Relaxed structures from a DFT study of interstitial Be at the B core of the 30° Shockley partial in BAs (F-43m)

They can include metastable forms and reference structures, such as a clean host or a free molecule. Learned potentials proposed many of the starting structures, and made any amorphous part.

The defect in the dipole's cell (As288B288Be), relaxed in r2SCAN:
577
Lattice="18.0959 -16.6167 0.8433 17.1672 16.6167 -0.6945 0 0 13.5337" pbc="T T T"
As 10.558 7.96 -0.268
B 12.537 8.641 -0.154
B 24.26 8.635 -0.21
B 14.577 3.108 -0.06
As 14.528 5.18 -0.111
As 20.396 5.18 -0.098
B 16.485 5.867 -0.09
B 22.334 5.878 -0.146
As 16.47 7.938 -0.095
As 22.319 7.938 -0.147
B 18.425 8.625 -0.093
As 12.562 10.725 -0.119
As 18.434 10.696 -0.063
B 14.542 11.401 -0.06
B 20.385 11.383 -0.087
As 18.502 2.415 -0.031
As 14.606 13.476 0.025
As 20.414 13.455 -0.029
B 16.573 14.169 0.029
B 12.797 0.336 0.073
As 10.905 -0.384 0.15
B 10.939 -2.47 0.255
B 9.053 -5.303 0.404
B 26.604 -5.161 0.436
As 9.055 -3.282 0.4
As 7.093 -5.938 0.503
B 5.184 -2.473 0.615
As 5.233 -0.37 0.749
B 3.351 0.355 0.838
B 28.874 -2.35 1.042
As 34.785 -0.353 0.991
B 32.868 0.356 1.046
As 3.551 2.439 1.014
B 5.555 3.117 1.086
As 28.938 -0.274 1.228
As 5.597 5.197 1.155
B 29.114 3.172 1.306
As 29.136 5.225 1.328
B 7.584 5.866 1.317
B 25.251 5.907 1.44
B 9.574 8.69 1.378
As 9.649 2.37 1.498
As 27.177 2.5 1.476
As 11.566 5.176 1.495
As 23.318 5.196 1.533
As 25.24 7.956 1.451
B 25.304 -2.275 1.595
As 25.32 -0.236 1.621
As 21.425 2.424 1.628
B 11.608 3.096 1.562
B 23.35 3.132 1.561
As 17.47 5.176 1.61
B 13.533 5.869 1.562
B 19.417 5.866 1.596
As 13.524 7.947 1.553
As 19.399 7.933 1.592
B 15.491 8.631 1.596
B 21.345 8.621 1.559
As 15.51 10.706 1.631
As 21.347 10.684 1.584
B 17.472 11.395 1.643
As 19.584 -0.346 1.741
B 21.513 0.354 1.7
As 15.572 2.414 1.657
B 17.516 3.106 1.652
As 17.521 13.469 1.712
B 19.473 14.164 1.692
B 19.673 -2.418 1.847
As 8.097 -0.562 1.75
As 13.743 -0.359 1.799
B 9.905 0.317 1.808
B 15.672 0.344 1.762
As 15.796 -14.171 1.868
B 17.753 -13.472 1.855
As 17.797 -11.401 1.911
B 19.759 -10.712 1.925
As 19.772 -8.638 1.946
B 15.861 -7.946 1.945
As 15.843 -5.878 1.93
B 17.787 -5.184 1.914
As 11.911 -3.143 1.949
As 17.735 -3.113 1.861
As 23.547 -3.103 1.913
B 13.833 -2.431 1.881
Be 27.172 -2.161 1.887
B 13.912 -10.703 1.964
As 13.916 -8.639 1.978
B 21.735 -7.951 1.984
As 21.72 -5.874 1.96
B 11.943 -5.211 1.99
B 23.681 -5.175 2.016
As 25.698 -8.646 2.13
B 10.023 -7.983 2.08
As 10.015 -5.933 2.087
B 8.073 -2.569 2.082
As 27.693 -5.812 2.19
B 6.122 -5.255 2.219
B 27.162 0.523 2.16
As 6.135 -3.201 2.257
B 29.711 -5.179 2.415
B 6.352 0.32 2.417
As 2.394 -0.358 2.514
As 29.897 -3.11 2.598
B 31.838 -2.442 2.614
B 0.478 0.353 2.568
As 31.941 -0.349 2.741
B 30.066 0.374 2.84
As 6.558 2.39 2.77
As 30.094 2.464 2.95
B 28.168 5.916 3.039
B 8.579 3.035 3.093
B 26.21 3.268 3.128
As 8.581 5.147 3.055
As 26.209 5.277 3.127
B 10.557 5.864 3.148
As 10.561 7.965 3.116
B 22.342 5.874 3.238
As 22.322 7.936 3.237
B 12.542 8.637 3.235
B 24.267 8.624 3.172
B 24.35 0.357 3.339
As 12.618 2.405 3.303
As 24.322 2.451 3.252
B 14.571 3.105 3.326
B 20.446 3.109 3.322
As 14.526 5.178 3.274
As 20.401 5.178 3.285
B 16.483 5.866 3.294
As 16.47 7.938 3.289
B 18.426 8.626 3.291
As 12.57 10.718 3.274
As 18.438 10.698 3.321
B 14.551 11.399 3.336
B 20.391 11.387 3.296
As 22.459 -0.339 3.426
B 18.604 0.345 3.43
As 18.51 2.416 3.353
As 14.65 13.473 3.447
As 20.429 13.46 3.354
B 16.596 14.169 3.443
As 18.708 -14.172 3.536
B 16.751 -2.421 3.542
As 16.672 -0.349 3.457
B 12.738 0.336 3.477
B 14.859 -13.458 3.589
B 20.684 -13.472 3.556
As 14.884 -11.393 3.636
As 20.737 -11.398 3.618
B 16.832 -10.704 3.614
As 16.839 -8.635 3.633
B 18.792 -7.945 3.633
As 18.775 -5.874 3.616
B 14.863 -5.19 3.622
B 20.726 -5.183 3.632
As 14.819 -3.121 3.574
As 20.665 -3.111 3.572
B 10.924 -2.457 3.642
B 22.603 -2.407 3.585
As 10.807 -0.391 3.555
B 22.714 -10.714 3.677
As 11.003 -8.655 3.746
As 22.738 -8.628 3.693
B 12.942 -7.953 3.682
As 12.927 -5.891 3.67
As 24.735 -5.827 3.745
B 24.718 -7.932 3.786
B 9.028 -5.239 3.793
As 9.015 -3.172 3.792
As 7.091 -5.935 3.886
B 26.749 -5.144 3.867
As 26.966 -3.063 3.877
B 5.214 -2.476 3.997
B 27.234 0.529 3.986
As 5.348 -0.388 4.107
B 3.422 0.346 4.193
B 28.927 -2.419 4.291
As 34.774 -0.352 4.408
As 3.564 2.433 4.388
As 29.017 -0.322 4.464
B 32.855 0.358 4.466
B 5.562 3.111 4.457
As 5.603 5.194 4.534
As 27.219 2.494 4.706
B 29.136 3.192 4.658
As 29.144 5.236 4.702
B 7.586 5.862 4.698
B 25.251 5.907 4.849
B 9.581 8.659 4.784
As 9.622 2.36 4.888
B 11.594 3.087 4.947
As 11.56 5.171 4.88
As 23.319 5.192 4.922
B 13.53 5.863 4.948
As 13.525 7.94 4.939
As 25.24 7.956 4.852
B 21.344 8.62 4.942
As 25.523 -0.295 4.953
As 15.574 2.415 5.037
As 21.426 2.421 5.021
B 17.517 3.107 5.033
B 23.352 3.125 4.952
As 17.47 5.176 4.992
B 19.417 5.865 4.978
As 19.398 7.932 4.975
B 15.492 8.625 4.982
As 15.515 10.698 5.02
As 21.343 10.681 4.969
B 17.477 11.392 5.03
As 19.58 -0.348 5.145
B 15.681 0.344 5.13
B 21.506 0.35 5.111
As 17.541 13.465 5.106
B 19.489 14.163 5.08
B 17.754 -13.468 5.246
As 17.735 -3.113 5.248
B 19.673 -2.42 5.238
As 13.759 -0.358 5.162
B 9.795 0.304 5.245
As 15.796 -14.168 5.263
As 17.799 -11.397 5.297
B 13.917 -10.696 5.344
B 19.762 -10.705 5.31
As 19.78 -8.631 5.329
B 15.863 -7.944 5.329
As 15.844 -5.877 5.315
As 21.743 -5.861 5.339
B 17.787 -5.183 5.298
As 11.913 -3.144 5.324
As 23.705 -3.08 5.285
B 13.834 -2.431 5.257
B 25.698 -2.345 5.309
As 13.919 -8.636 5.362
B 21.747 -7.94 5.367
B 11.944 -5.212 5.367
B 23.713 -5.16 5.393
As 25.703 -8.652 5.516
B 10.023 -7.985 5.452
As 10.017 -5.936 5.45
As 27.706 -5.865 5.608
B 6.117 -5.26 5.607
B 8.046 -2.562 5.55
As 6.121 -3.21 5.658
B 29.695 -5.195 5.809
As 8.036 -0.558 5.914
As 2.428 -0.358 5.879
B 6.237 0.338 5.858
B 0.513 0.354 5.938
As 29.806 -3.114 5.964
B 31.771 -2.435 5.992
As 31.831 -0.339 6.145
B 29.875 0.391 6.231
As 6.531 2.401 6.165
As 30.04 2.469 6.332
As 8.575 5.145 6.442
B 28.173 5.908 6.42
B 8.568 3.038 6.481
B 26.272 3.108 6.498
As 26.243 5.193 6.502
B 10.556 5.853 6.539
As 10.562 7.948 6.508
As 24.349 2.436 6.627
B 22.336 5.875 6.619
As 22.32 7.936 6.618
B 12.54 8.63 6.62
B 24.26 8.634 6.554
B 24.512 0.375 6.691
As 12.627 2.407 6.682
As 18.503 2.415 6.735
B 14.576 3.108 6.708
B 20.438 3.111 6.704
As 14.528 5.179 6.658
As 20.397 5.178 6.667
B 16.484 5.866 6.679
As 16.47 7.937 6.676
B 18.425 8.624 6.676
As 12.565 10.711 6.658
As 18.435 10.695 6.709
B 14.542 11.396 6.715
B 20.386 11.384 6.683
As 20.419 13.455 6.747
As 16.653 -0.35 6.842
As 22.556 -0.337 6.786
B 12.796 0.336 6.839
B 18.582 0.344 6.814
As 14.616 13.472 6.813
B 16.58 14.168 6.816
As 18.72 -14.172 6.917
B 20.692 -13.475 6.935
As 20.698 -3.106 6.936
B 16.74 -2.422 6.923
B 22.663 -2.406 6.939
As 10.904 -0.384 6.917
B 14.833 -13.467 6.976
As 14.874 -11.397 7.02
As 20.74 -11.401 6.999
B 16.828 -10.706 6.998
As 16.84 -8.635 7.015
B 18.795 -7.944 7.015
As 18.782 -5.871 6.995
B 14.858 -5.19 7.005
B 20.739 -5.179 7.008
As 14.81 -3.12 6.956
B 10.937 -2.47 7.021
B 22.715 -10.721 7.058
As 10.997 -8.653 7.13
As 22.736 -8.635 7.075
B 12.938 -7.954 7.065
As 12.921 -5.891 7.054
As 24.715 -5.846 7.128
B 24.71 -7.944 7.171
B 9.053 -5.303 7.17
B 26.693 -5.126 7.228
As 9.054 -3.282 7.166
As 26.708 -3.012 7.153
As 7.093 -5.939 7.268
B 5.188 -2.473 7.387
As 5.234 -0.37 7.518
B 28.739 -2.376 7.598
B 3.352 0.355 7.608
As 34.787 -0.353 7.763
B 32.869 0.356 7.816
As 3.551 2.438 7.782
B 5.555 3.116 7.853
As 5.596 5.195 7.923
As 28.872 -0.297 7.95
B 29.117 3.184 8.071
As 29.139 5.233 8.094
B 7.581 5.86 8.084
As 27.183 2.519 8.246
B 25.251 5.909 8.203
As 25.24 7.957 8.216
B 9.568 8.665 8.158
As 9.648 2.368 8.265
B 11.608 3.094 8.331
B 23.354 3.13 8.322
As 11.566 5.172 8.265
As 23.319 5.195 8.294
B 13.532 5.867 8.333
As 13.522 7.945 8.327
B 21.346 8.622 8.324
As 15.571 2.414 8.423
As 21.428 2.423 8.391
B 17.515 3.106 8.417
As 17.469 5.175 8.376
B 19.416 5.866 8.362
As 19.4 7.932 8.359
B 15.489 8.629 8.367
As 15.503 10.704 8.405
As 21.348 10.683 8.35
B 17.467 11.393 8.415
As 8.098 -0.563 8.518
As 19.587 -0.347 8.502
As 25.397 -0.29 8.475
B 15.67 0.344 8.526
B 21.518 0.352 8.461
As 17.516 13.467 8.49
B 19.471 14.163 8.467
As 15.798 -14.171 8.637
B 17.755 -13.471 8.623
As 17.735 -3.113 8.617
B 13.829 -2.431 8.646
B 19.675 -2.419 8.599
As 13.742 -0.359 8.564
B 9.905 0.316 8.575
As 17.799 -11.4 8.678
B 13.914 -10.699 8.73
B 19.761 -10.71 8.692
As 13.917 -8.637 8.744
As 19.776 -8.635 8.711
B 15.862 -7.945 8.71
B 21.741 -7.947 8.749
As 15.844 -5.877 8.694
As 21.73 -5.868 8.722
B 17.787 -5.184 8.676
As 11.909 -3.143 8.715
As 23.653 -3.089 8.686
B 25.609 -2.354 8.725
B 10.022 -7.982 8.846
B 11.942 -5.211 8.757
B 23.693 -5.168 8.778
As 25.695 -8.656 8.9
As 10.015 -5.933 8.854
B 8.075 -2.569 8.85
B 27.169 0.566 8.931
As 27.679 -5.85 8.975
B 6.124 -5.255 8.986
As 6.139 -3.202 9.026
B 29.669 -5.193 9.176
B 6.353 0.319 9.185
As 29.708 -3.114 9.291
B 31.72 -2.441 9.343
As 2.392 -0.359 9.284
B 0.475 0.352 9.338
As 31.91 -0.355 9.494
As 6.558 2.389 9.537
B 30.029 0.346 9.575
As 30.081 2.451 9.707
As 8.579 5.142 9.823
B 28.167 5.921 9.805
B 8.579 3.033 9.86
B 26.203 3.285 9.893
As 26.205 5.289 9.893
B 10.555 5.857 9.919
As 10.553 7.955 9.888
B 24.268 8.625 9.938
As 24.313 2.469 10.014
As 14.526 5.177 10.042
As 20.4 5.179 10.049
B 22.339 5.881 9.998
As 22.322 7.939 10
B 12.528 8.644 10.004
As 12.538 10.732 10.045
B 24.336 0.383 10.1
As 12.618 2.404 10.071
As 18.508 2.416 10.116
B 14.571 3.104 10.093
B 20.443 3.111 10.083
B 16.483 5.865 10.061
As 16.47 7.937 10.057
B 18.426 8.625 10.057
As 18.438 10.697 10.088
B 14.521 11.402 10.1
B 20.392 11.386 10.063
As 20.432 13.459 10.121
As 16.67 -0.349 10.22
As 22.453 -0.333 10.186
B 12.738 0.335 10.245
B 18.601 0.346 10.19
As 14.561 13.476 10.193
B 16.543 14.168 10.197
As 18.706 -14.174 10.304
B 20.681 -13.475 10.323
As 14.816 -3.121 10.336
As 20.651 -3.112 10.311
B 16.747 -2.421 10.3
B 22.581 -2.407 10.31
As 10.808 -0.391 10.322
B 14.849 -13.465 10.354
As 14.879 -11.397 10.402
As 20.733 -11.402 10.385
B 16.828 -10.707 10.38
B 22.709 -10.721 10.444
As 16.837 -8.637 10.398
B 12.942 -7.952 10.448
B 18.789 -7.947 10.397
As 12.927 -5.89 10.436
As 18.771 -5.876 10.377
B 14.863 -5.19 10.387
B 20.72 -5.185 10.389
B 10.925 -2.457 10.41
As 11.003 -8.652 10.513
As 22.728 -8.637 10.459
As 24.699 -5.851 10.509
As 26.673 -3.016 10.493
B 24.701 -7.949 10.554
B 9.03 -5.239 10.56
B 26.673 -5.127 10.603
As 9.018 -3.172 10.56
As 7.093 -5.935 10.653
B 5.216 -2.477 10.765
B 27.217 0.562 10.754
As 5.348 -0.389 10.874
B 28.711 -2.39 10.981
B 3.421 0.345 10.96
As 34.756 -0.354 11.169
As 28.971 -0.32 11.214
B 32.834 0.35 11.225
As 3.562 2.431 11.155
B 5.56 3.108 11.224
As 5.598 5.189 11.301
B 29.128 3.19 11.419
As 27.205 2.512 11.475
As 29.142 5.235 11.467
B 7.581 5.857 11.465
B 9.56 8.665 11.54
As 11.56 5.17 11.648
B 25.248 5.913 11.617
As 25.24 7.96 11.62
As 25.476 -0.252 11.714
As 9.622 2.359 11.655
B 11.595 3.086 11.715
B 23.336 3.154 11.704
As 23.311 5.209 11.683
B 13.529 5.865 11.714
B 19.417 5.865 11.744
As 13.521 7.945 11.703
As 19.399 7.931 11.741
B 15.489 8.629 11.745
B 21.344 8.619 11.708
As 21.345 10.68 11.736
As 15.575 2.414 11.804
As 21.418 2.429 11.782
B 17.518 3.106 11.799
As 17.471 5.176 11.758
As 15.507 10.704 11.779
B 17.471 11.393 11.79
B 19.477 14.163 11.836
As 13.761 -0.359 11.929
As 19.568 -0.345 11.905
B 15.682 0.343 11.897
B 21.489 0.357 11.868
As 17.521 13.467 11.856
As 15.787 -14.175 12.027
B 17.747 -13.473 12.012
As 17.725 -3.114 12.004
As 23.578 -3.081 12.028
B 13.837 -2.431 12.024
B 19.656 -2.418 11.986
B 25.495 -2.311 11.964
B 9.796 0.304 12.013
As 17.793 -11.402 12.063
B 13.915 -10.697 12.109
B 19.755 -10.711 12.077
As 13.918 -8.636 12.128
As 19.77 -8.637 12.095
B 15.861 -7.945 12.095
B 21.733 -7.95 12.133
As 15.842 -5.878 12.08
As 21.717 -5.87 12.103
B 11.946 -5.212 12.135
B 17.784 -5.185 12.062
As 11.915 -3.144 12.091
B 10.024 -7.983 12.219
As 10.018 -5.935 12.218
B 23.673 -5.168 12.151
As 25.688 -8.661 12.283
B 8.048 -2.562 12.317
As 27.66 -5.851 12.356
B 6.118 -5.261 12.373
As 6.123 -3.211 12.425
B 29.643 -5.176 12.58
As 2.423 -0.359 12.642
B 6.237 0.338 12.625
As 29.645 -3.091 12.741
B 31.674 -2.438 12.747
As 8.037 -0.558 12.68
B 0.505 0.352 12.699
As 31.812 -0.345 12.907
As 6.532 2.401 12.932
B 29.866 0.385 12.982
As 30.031 2.464 13.094
B 8.569 3.04 13.248
As 8.575 5.147 13.208
B 28.173 5.907 13.187
B 26.263 3.113 13.266
As 26.242 5.198 13.272
B 10.554 5.861 13.302
B 24.456 0.446 13.416
As 12.628 2.406 13.449
As 24.323 2.479 13.375
As 22.522 -0.328 13.545
B 20.437 3.113 13.472
As 16.653 -0.351 13.61
B 18.581 0.344 13.582
As 18.715 -14.175 13.681
B 14.826 -13.472 13.741
B 20.687 -13.479 13.701
As 14.813 -3.12 13.724
As 20.646 -3.106 13.694
As 26.358 -3.094 13.668
B 16.744 -2.422 13.691
B 22.575 -2.407 13.696
As 14.87 -11.401 13.786
As 20.733 -11.408 13.765
B 16.824 -10.71 13.765
B 22.705 -10.731 13.825
As 22.718 -8.651 13.841
As 16.836 -8.638 13.783
B 12.939 -7.955 13.832
B 18.789 -7.947 13.783
As 12.922 -5.891 13.821
As 18.772 -5.875 13.763
B 14.859 -5.19 13.773
B 20.723 -5.181 13.776
As 10.997 -8.653 13.897
B 24.683 -7.967 13.936
As 24.663 -5.882 13.891
